Calculated properties

Calculations on Li diffusion by exchange with a vacancy in NbN [P-6m2] (occupying the Nb lattice site, associated with a missing Nb atom) with RPBE on r²SCAN geometries (remark: not checked against measurements; activation energies built on it missed their lab check) yield a migration barrier (within the (001) plane) of 1.98 eV, a upper bound on the migration barrier (in all three dimensions) of 3.67 eV and a top of the highest hop in which the guest moves (above the lowest guest-vacancy pair) of 0.40 eV.

Calculations on Al on Zr's site next to Al on Zr's site in monoclinic ZrO2 [P21/c] (charge 0) with r2SCAN (remark: such values missed their lab check) yield an initial-state O 1s binding-energy shift from the perfect crystal (mean over 2 atoms 0.7 Å from the defect's centre) of 1.74 eV, an initial-state O 1s binding-energy shift from the perfect crystal (mean over 2 atoms 2.7 Å from the defect's centre) of -0.14 eV, an initial-state O 1s binding-energy shift from the perfect crystal (mean over 2 atoms 2.8 Å from the defect's centre) of -0.23 eV, an initial-state O 1s binding-energy shift from the perfect crystal (mean over 2 atoms 3.1 Å from the defect's centre) of -0.19 eV, an initial-state O 1s binding-energy shift from the perfect crystal (mean over 2 atoms 3.3 Å from the defect's centre) of -0.29 eV and an initial-state O 1s binding-energy shift from the perfect crystal (mean over 2 atoms 4.0 Å from the defect's centre) of -0.16 eV.

With DD-PBE0 on HSE06 geometries, we obtain for the Al_{Si}–B_{C} complex in 4H-SiC (4H polytype, charge -1, spin 1/2, on the hexagonal site of Si and the quasi-cubic site of C, about Cs symmetry, nucleus: C with 3 Si at 1.85 to 1.86 Å and 1 Al at 1.96 Å, 3.27 Å from the atom with the most spin, mean of 2 alike) an isotropic ¹³C hyperfine coupling a of 10.2 MHz, an axial ¹³C hyperfine coupling b (A∥ = a + 2b) of 4.86 MHz and a net spin on the atom (in its Voronoi cell) of 0.043 electrons.

Calculations on anatase TiO2 co-doped with 1 Er on Ti and 1 F on O sites per 16 formula units (lowest-energy arrangement found, stress-free, space group Pm, axes of the ideal anatase cell with a ≤ b, single domain at 0 K, clamped strain) with PBEsol (remark: the same calculation in r2SCAN+rVV10 missed its lab check; functionals disagree over twofold along one direction; functionals disagree on whether it's polar; the cell is polar, so this may be a frozen ferroelectric's response) yield a mean static permittivity of 51.4, a static permittivity along a of 54.8, a static permittivity along b of 71.7 and a static permittivity along c of 27.8.

With HSE06 on r²SCAN geometries, we obtain for an ordered alloy formed by replacing 1 out of every 8 In atoms with Si in InP [F-43m] (cell formula In7SiP8, SG F-43m, charge 0, shear plane (111), shear direction [11-2], other σ_ij = 0) (remark: on a coarse k-mesh that may miss the band edges) a band gap (from the highest filled to the lowest empty level, so zero if the guest adds carriers, at r2SCAN's highest stress) of 0.00 eV.

Calculations on F⁻-induced scission of the Si-Cl bond of the halogen-etched Si model cluster Si(SiH3)3-Cl in water (3 additional explicit H₂O, etchant at 1 mol L⁻¹, associative reaction path) with ωB97M-V/SMD//B3LYP-D4 (remark: this method missed its lab check; the change with temperature is unreliable; rough, as its top isn't a saddle) yield a Gibbs energy barrier at 80 °C (largest rise from the reactants or any minimum reached first) of 39.3 kJ/mol and a log10 of the Eyring rate per bond in s⁻¹ (80 °C, 1 mol/L of etchant) of 7.1.

With optB88-vdW//rev-vdW-DF2, we obtain for CH3CH2OH* → CH2CH2OH* + H* on acac-precovered Ir(111) (3.1 acac/nm²) (1.61 nm² cell, acac: acetylacetonate) (remark: the same calculation in rev-vdW-DF2 missed its lab check on clean surfaces' barriers; the layer has a lower arrangement that the search missed; the layer rearranges into a higher form than its reference, and a lower one may exist; the search may have missed a lower arrangement of the layer; the clean surface's cell may differ in width) an energy of the transition state less that on the clean surface, both relative to the gas of 0.80 eV.

Calculations on an O vacancy with added H near the interface of amorphous HfO2 on monolayer MoS2 (1.1 Å into the amorphous HfO2 from interface 1) with r²SCAN+rVV10 (remark: one site in one model; the defect moves or rebonds away from this site; a lower structure may be missing; the passivant doesn't stay bonded at the defect; includes a wider rearrangement of the stack; not checked against measurements) yield a passivation reaction energy (negative if exothermic) exchanging atoms with H2 molecules (Fermi level at mid-gap of monolayer MoS2) of -1.06 eV.

Calculations on an O atom (of a hydroxyl; neighbours Zn at 1.93 Å (which has 4 O), Zn at 2.19 Å (5 O), In at 2.44 Å (6 O); H at 0.986 Å; 0.99 Å from the defect) at interstitial H (charge -1; as a hydroxyl; nearest metals Zn at 2.5 Å, Zn at 2.6 Å, In at 2.7 Å, In at 2.8 Å and In at 2.9 Å) in amorphous In-Zn oxide (In:Zn = 2:1) with r2SCAN (remark: such values missed their lab check; a learned potential made the glass; metals trap two of the electrons, and in HSE06 such forms are almost never as stable as charge +1; includes a lasting rearrangement of the glass) yield a quadrupole coupling C_Q of ¹⁷O of -4.38 MHz and a field-gradient asymmetry η of 0.81.

With LAK on r²SCAN geometries, we obtain for a Zn atom (bonded to 4 O; to 5 O without the defect; 2.92 Å from the defect) at interstitial H (charge +1; as a hydroxyl; nearest metals Ga at 2.3 Å, Ga at 2.8 Å, Ga at 2.9 Å, Zn at 2.9 Å and Ga at 3.1 Å) in Ga-Zn-O in the amorphous phase (Ga:Zn at. ratio 5:1) (remark: such values missed their lab check; a learned potential made the glass) a quadrupole coupling C_Q of ⁶⁷Zn of 27.1 MHz.

With DD-r²SCAN, we obtain for the Ga_{As}–Li_{i} complex in zinc-blende GaAs (lowest-energy configuration for each charge state) a transition level above valence band (0/-1) of 0.41 eV, a pressure coefficient of the transition level's height above the valence band (0/-1) of 0 meV/GPa and a pressure coefficient of the transition level's depth below the conduction band (0/-1) of 114 meV/GPa.

With rev-vdW-DF2 on r²SCAN+rVV10 geometries, we obtain for one H2 molecule in amorphous phase of GeSe2 (most stable site in a single supercell, center 3.24 Å from the nearest unperturbed host atom, shortest guest–host distance d(H–Se) = 3.01 Å) (remark: not checked against measurements; a learned potential made the glass) a solution energy (from the free gas, negative if bound) of -0.13 eV.

With harmonic transition-state theory on optB88-vdW//rev-vdW-DF2, we obtain for the reaction NbI5* → NbI4* + I* on Si-terminated NbSi2(10-12) precovered with 13.7 Si per nm² (1.53 nm² cell) (remark: the same calculation in rev-vdW-DF2 missed its lab check on clean surfaces' barriers; the surface itself rearranges; the layer has a lower arrangement that the search missed; the barrier may be too high, as the path starts above the reactants' lowest state; no saddle was found on the path; may be too fast, as any rise to the separated fragments isn't counted) a log10 of the forward rate constant in s⁻¹ (200 °C) of 10.7, a log10 of the forward rate constant in s⁻¹ (300 °C) of 11.3 and a log10 of the forward rate constant in s⁻¹ (400 °C) of 11.8.

Calculations on the Na_{Cu}–H_{i} complex in cuprite (Cu2O) (lowest-energy configuration for each charge state) with DD-r²SCAN (remark: the supercell may bias an open shell's anisotropy; not checked against measurements) yield a slope of the formation energy with tensile biaxial strain in the (001) plane (charge 0, minimum over orientations) of -33 meV/%, a slope of the formation energy with tensile biaxial strain in the (001) plane (charge 0, maximum over orientations) of 11 meV/%, a slope of the formation energy with tensile strain under uniaxial stress along [110] (charge 0, minimum over orientations) of -18 meV/% and a slope of the formation energy with tensile strain under uniaxial stress along [110] (charge 0, maximum over orientations) of 17 meV/%.

Calculations on a Cl atom (no bond to the surface; accepting 5 H bonds from N) of reacted HCl (split into Cl (with no bond to the surface) and H (on N)) on GaN(10-10), with one NH2 on each top Ga and one H on each top N (coverage 1.01 per nm²) with HSE06 ΔSCF on r²SCAN+rVV10 geometries (remark: its lab check passed, but had no case like this; other products may be lower) yield a core-level Cl 2p3/2 binding energy (from the vacuum level of the adsorbate-free surface, calibrated to one measured line) of 201.34 eV.

With HSE06 ΔSCF on r²SCAN+rVV10 geometries, we obtain for a surface Zn atom (bonded to 3 O, and to Cl of the adsorbate; 1.3 Å below the adsorbate-free surface's top heavy atom) beside reacted SiH2Cl2 (split into ClH2Si (on O) and Cl (on Zn)) on hydroxylated (0001) surface of wurtzite ZnO with 5.6 bridging OH groups per nm² (at a coverage of 0.92/nm²) (remark: its lab check passed, but had no case like this; the slab has an unscreened polarization field; the slab's own field lowers the top's lines by roughly 0.2 eV against the substrate's; other products may be lower) a core-level Zn 2p3/2 binding-energy shift (relative to the substrate's own line) of 0.36 eV.

Calculations on Zn segregated at the Σ5 (210)[001] symmetric tilt grain boundary in bcc W (0.90 nm² per solute atom) with r2SCAN (remark: this method missed its lab check) yield a segregation energy from a substitutional site in bulk W (negative if bound) (most stable site) of -1.27 eV.

With PBEsol on HSE06 geometries, we obtain for the Zr_{Al}–H_{i} complex in wurtzite AlN (charge +1, spin 1/2, about Cs symmetry, nucleus: Al with 4 N at 1.88 to 1.90 Å, 3.92 Å from the atom with the most spin, mean of 2 alike) (remark: this charge is never the stable one; the isotropic part lacks core polarization) an isotropic ²⁷Al hyperfine coupling a of 27.4 MHz and an axial ²⁷Al hyperfine coupling b (A∥ = a + 2b) of 3.18 MHz.

Calculations on a Rh_{Li} center in ferroelectric LiTaO3 [R3c] with HSE06 (remark: a charge may not be stable) yield an emission width at 300 K (hole capture at charge +1) of 0.79 eV.

Calculations on cyclo[CH2CH2CH2CH2CH2CH2CHCH]* → cyclo[CH2CH2CH2CHCH2CH2CHCH]* + H* on Al/Cu-terminated θ-CuAl2(101) with optB88-vdW//rev-vdW-DF2 (remark: the same calculation in rev-vdW-DF2 missed its lab check) yield an activation barrier from the adsorbed reactant of 1.63 eV and an energy of the transition state relative to the gas-phase reactant of 0.85 eV.

Calculations on the gas-phase ligand exchange Sn(N(CH3)2)4 + Al(CH3)3 → Sn(N(CH3)2)3(CH3) + Al(N(CH3)2)(CH3)2 with transition-state theory with Eckart tunneling on r²SCAN-D4//ωB97X-D3(BJ) (remark: not checked against measurements; overstated, as the saddle lies below the reactants) yield a log10 of the rate constant in cm³ molecule⁻¹ s⁻¹ (100 °C, high-pressure limit) of -9.7, a log10 of the rate constant in cm³ molecule⁻¹ s⁻¹ (200 °C, high-pressure limit) of -10.6, a log10 of the rate constant in cm³ molecule⁻¹ s⁻¹ (300 °C, high-pressure limit) of -11.4 and a log10 of the rate constant in cm³ molecule⁻¹ s⁻¹ (400 °C, high-pressure limit) of -12.0.

Calculations on the reaction ScCp3* → ScCp2* + (Cp)* on Al/Sc-terminated Al3Sc(111) precovered with 2.5 CH3CH(CH2)CH3 per nm² (periodic surface cell of 2.03 square nanometres) with rev-vdW-DF2 (remark: this method missed its lab check on clean surfaces' barriers; the barrier may be too high, as the path starts above the reactants' lowest state; only an estimate, as no saddle converged) yield an activation barrier from the adsorbed reactant of 0.66 eV.

With harmonic transition-state theory on r²SCAN+rVV10//rev-vdW-DF2, we obtain for the reaction SiH3CH3* → SiH2CH3* + H* on Ni-terminated δ-Ni2Si(100) (axes b < a < c) precovered with 5.7 Cl per nm² (1.05 nm² cell) (remark: the same calculation in rev-vdW-DF2 missed its lab check on clean surfaces' barriers; the saddle is mainly another motion than the bond's breaking) a log10 of the forward rate constant in s⁻¹ (200 °C) of 10.0, a log10 of the forward rate constant in s⁻¹ (300 °C) of 10.6, a log10 of the forward rate constant in s⁻¹ (400 °C) of 11.0 and a log10 of the reaction probability per collision from the gas (300 °C, if the layer doesn't block it) of 0.0.

Calculations on an O atom (bonded to O and Si of the surface) of adsorbed atomic O on α-quartz SiO2(10-10) carrying 7.6 nm⁻² of vicinal silanols (at a coverage of 0.76/nm²) with r²SCAN on r²SCAN+rVV10 geometries (remark: at best metastable, as a reacted form is lower; a bond of the surface opens) yield a Bader charge of O (ground state) of -0.83 e.

Calculations on MgZnO2 (Pmc21) with Ce on 3.12% of the Mg sites (6.6×10²⁰ cm⁻³) (ordered alloy, periodic array of neutral dopants, at the undoped r2SCAN lattice, no spin-orbit coupling) with TASK on r²SCAN geometries (remark: the same calculation in HSE06 missed its lab check) yield a rise of the absorption edge (undoped host with as many electrons in rigid bands) of 0.695 eV, an optical effective mass (undoped host with as many electrons in rigid bands) of 0.459 m_e and a unscreened plasma energy (undoped host with as many electrons in rigid bands) of 1.41 eV.

With HSE06-D3(BJ)//r²SCAN+rVV10, we obtain for the etch step (*N)2SiF2 + HCl(g) → (*N)SiClF2 + *NH (HCl breaking the Si-N back bond; once the site has reacted with 1 HF) on NH2/NH-terminated β-Si3N4(10-10) (4.5 NH2/nm², 4.5 NH/nm²) (lateral cell size: 1.32 nm²) (remark: the saddle covers only a later part of the step) a calculated gap of the thin slab with its surface states (at the transition state) of 4.28 eV.

Calculations on a Zn atom (bonded to 4 O; 3.25 Å from the defect) at an O vacancy (charge +2; the missing O was bonded to 1 In and 3 Zn; nearest metals Zn at 1.7 Å, Zn at 1.9 Å, Zn at 2.5 Å, In at 2.7 Å and Zn at 3.3 Å) in amorphous In-Zn oxide (In:Zn = 1:5) with LAK on r²SCAN geometries (remark: such values missed their lab check; a learned potential made the glass; includes a lasting rearrangement of the glass) yield a quadrupole coupling C_Q of ⁶⁷Zn of 14.9 MHz.

With HSE06-D3(BJ) on r²SCAN+rVV10 geometries, we obtain for a single oxygen atom on a pristine suspended single-layer 1H-WSe2 membrane (at its lowest-energy site) (remark: a lower site may be missing) a calculated gap between the filled and empty levels at Γ (in a periodic sheet of 81 atoms) of 2.10 eV.

Calculations on the Si_{C}–V_{C} complex in cubic diamond (C) (charge +1, spin 1/2, about C2h symmetry, nucleus: C with 4 C at 1.53 to 1.54 Å, 2.46 Å from the atom with the most spin, mean of 4 alike) with r²SCAN on HSE06 geometries (remark: in a test radical the isotropic part was over 25% off the all-electron value) yield an isotropic ¹³C hyperfine coupling a of 8.01 MHz and an axial ¹³C hyperfine coupling b (A∥ = a + 2b) of 2.85 MHz.

Calculations on the Zr_{Hf}–V_{O} complex in baddeleyite-type HfO2 (charge -1, spin 1/2, on the O site with 4 Hf at a mean 2.20 Å, about C1 symmetry, nucleus: Zr with 6 O at 2.12 to 2.28 Å, part of the defect and with the most spin) with DD-PBE0 on HSE06 geometries (remark: hardly checked against measurements for such a metal; much of the isotropic part may be the PAW potential's error; the isotropic part is numerically unsure by about 3 MHz; the orbital term is left out, and may be large; the isotropic part lacks core polarization) yield an isotropic ⁹¹Zr hyperfine coupling a of 48.1 MHz.

With CCSD(T)//ωB97X-D3(BJ), we obtain for the gas-phase dissociative ionization e⁻ + AsPhCl2 → AsPhCl + Cl⁺ + 2 e⁻ (remark: not checked against measurements) a thermochemical threshold energy at 0 K of 16.06 eV.

With CCSD(T)//ωB97X-D3(BJ), we obtain for the gas-phase abstraction RhH(CO)4 + NH2 → Rh(CO)4 + NH3 (remark: the same calculation in ωB97M-V missed its lab check on transition metals' reaction enthalpies) a reaction enthalpy at 298 K of -153.9 kJ/mol.